Simulation summary

| Crystal | Space group | Case | Method | Remark | Result |
|---|---|---|---|---|---|
| YBiAl2O6 | I-42m | - | SevenNet-l3i5 (machine-learned potential) | without LO-TO splitting | highest optical phonon frequency at Γ 732 cm^-1 |
| ordered Ge1.5Si1.5N4 | Pm | under uniaxial strain of +2% in the [001] direction | DFT-PBE | - | effective mass of electrons 0.36 m_0 |